Simulation summary

Calculations on monoclinic Fe2VO3(PO4) (No. 8) with r2SCAN+U yield a magnetic moment on the iron atom of 3.44 Bohr magnetons and a magnetic moment on the vanadium atom of 0.13 Bohr magnetons.

Calculations on HfIr6Zn5 (Cmmm) with DFT-r2SCAN yield a heat of formation of -0.4 eV/atom.

With r2SCAN+rVV10, we obtain for rhombohedral Rb3CeSc3Se8 (No. 166) a heat of formation of -1.9 eV/atom.

Calculations on orthorhombic BaYCuS3 (No. 63) with r2SCAN shifted to the HSE06 gap yield a calculated excess of the optical onset over the energy gap of 0.64 eV, an absorption threshold for vertical transitions at α = 10 μm⁻¹ of 4.07 eV, an α at 589 nm (direct transitions only) of 0.00 per μm and a maximum theoretical PV efficiency for a 0.5-micrometer-thick absorber (direct absorption only) of 5.8 %.

Calculations on orthorhombic CaAu2P4 (No. 70) with DFT-r2SCAN yield an interband ε_2 at 3 eV of 10 and an interband ε_2 at 5 eV of 12.

Calculations on monoclinic MgNi2O4 (No. 8) with r2SCAN+U yield a number of electrons in occupied 3d states per Ni atom of 8.0, a nickel 3d band centre (filled states only, Fermi level at zero) of -3.84 eV, a number of electrons in occupied 2p states per O atom of 5.1 and an oxygen 2p band centre (filled states only, Fermi level at zero) of -3.65 eV.

With DFT-r2SCAN, we obtain for La4InGa (C2/m) a heat of formation of -0.5 eV/atom.

Calculations on hexagonal Zn7V3O12(SO4)(OH)3 (No. 186) with DFT-r2SCAN yield an electron effective mass along the c axis of 3.5 m_e.

Calculations on Y6SbTe3Se2 (C2/m) with r2SCAN+rVV10 yield a volume-normalized absorption cross section of a small nanosphere in water (400–700 nm) of 22 μm²/μm³ and a volume-normalized absorption cross section of a small nanosphere in water (700–1350 nm) of 15 μm²/μm³.

With DFT-r2SCAN, we obtain for trigonal Ni2Ga2Si (No. 164) a shortest Ni–Si bond length of 2.36 Å and a shortest Ni–Ga bond length of 2.44 Å.

With DFT-r2SCAN, we obtain for tetragonal PdAuGa4 (No. 123) a shortest Pd–Ga bond length of 2.56 Å and a shortest Au–Ga bond length of 2.64 Å.

With DFT-r2SCAN, we obtain for hexagonal LaMgRu (No. 189) a volume-normalized absorption cross section of a small nanosphere in water (400–700 nm) of 14 μm²/μm³ and a volume-normalized absorption cross section of a small nanosphere in water (700–1350 nm) of 3.7 μm²/μm³.

With DFT-r2SCAN, we obtain for SrRhSi2 (R-3m) a number of electrons in occupied 4d states per Rh atom of 8.5, a rhodium 4d band centre (filled states only, Fermi level at zero) of -3.11 eV, a number of electrons in occupied 3p states per Si atom of 3.0 and a silicon 3p band centre (filled states only, Fermi level at zero) of -3.24 eV.

Calculations on rhombohedral CrVMo2O6 (No. 146) with r2SCAN+U yield a C15 of 0.6 GPa.

Calculations on monoclinic Y3Se2S2 (No. 12) with r2SCAN+rVV10 yield a volume-normalized absorption cross section of a small nanosphere in water (400–700 nm) of 3.2 μm²/μm³ and a volume-normalized absorption cross section of a small nanosphere in water (700–1350 nm) of 21 μm²/μm³.

With r2SCAN+rVV10, we obtain for K2PtTeSe (Imm2) a ⟨q_Bader⟩(K) of 0.79 e, a ⟨q_Bader⟩(Pt) of -0.36 e, a ⟨q_Bader⟩(Te) of -0.48 e and a ⟨q_Bader⟩(Se) of -0.74 e.